ruarsite (AsRuS) / r2SCAN+rVV10 / calculated Eg^dir 1.33 eV
Al5CoMn (space group Cmcm, #63) / r²SCAN / calculated density 4.20 g/cm³ / energy relative to competing phases 13 meV/atom / cohesive energy 4.01 eV atom⁻¹ / N(EF) 0.31 per eV per atom
Bi2Se5Sn2 (space group P-3m1, #164) / r2SCAN+rVV10 / calculated density 6.90 g/cm³ / energy relative to competing phases 18 meV/atom / cohesive energy 3.28 eV atom⁻¹ [experiment: Bi2Se5Sn2 (orthorhombic): density = 6.7046 g/cm³ (calculated from X-ray cell)]
lithium calcium germanate (Li2CaGeO4) (space group I-42m, #121) / Boltzmann equation in the hybrid HSE06 / proportion of κ_lat carried by interband phonon tunnelling at 300 K in HSE06 6.14 % / κph anisotropy ratio (max/min, 300 K, HSE06-BTE) 1.53 / HSE06 Boltzmann-transport lattice thermal conductivity κl along the poorest-conducting direction at 300 K 4.70 W/mK / mode-averaged phonon linewidth normalized by frequency at 300 K with the HSE06 hybrid functional 2.3 % / average κL at 300 K (HSE06, BTE) 6.36 W/mK